Fm-3m RbBr(100) on P2/c InNbO4(11-1) by r2SCAN+rVV10 with HSE06 band edges => valence offset (film less substrate) 0.547 eV, conduction offset (film less substrate) 1.04 eV
CsAuCl₃(001) (I4/mmm) on Cu₂WS₄(001) (I4̄2m) by r2SCAN+rVV10 with HSE06 band edges => valence offset (film less substrate) 0.913 eV, conduction offset (film less substrate) -0.549 eV
Ga₂AsP(112) (P4̄m2) [zincblende (110)] on PbSe(110) (Fm3̄m) by r2SCAN+rVV10 with HSE06 band edges => valence offset (film less substrate) -0.0625 eV, conduction offset (film less substrate) 1.39 eV
MoS₂(0001) (R3m) on Ga₂AsP(112) (P4̄m2) [zincblende (110)] by r2SCAN+rVV10 with HSE06 band edges => valence offset (film less substrate) -0.215 eV, conduction offset (film less substrate) -0.564 eV
In₂Si₂O₇(110) (C2/m) on Ba₂ZrS₄(001) (I4/mmm) by r2SCAN+rVV10 with HSE06 band edges => valence offset (film less substrate) -1.90 eV, conduction offset (film less substrate) 1.52 eV
PbS(100) (Fm3̄m) on Cu₂HgSiTe₄(001) (I4̄2m) by r2SCAN+rVV10 with HSE06 band edges => valence offset (film less substrate) -0.432 eV, conduction offset (film less substrate) -0.682 eV
P4/nmm LaOBr(001) on Fm-3m MgO(100) by r2SCAN+rVV10 with HSE06 band edges => valence offset (film less substrate) -1.59 eV, conduction offset (film less substrate) -3.26 eV
CsAu(100) (Pm3̄m) on InP(100) (F4̄3m), coincidence cell 2 by r2SCAN+rVV10 with HSE06 band edges => valence offset (film less substrate) -0.00962 eV, conduction offset (film less substrate) -0.321 eV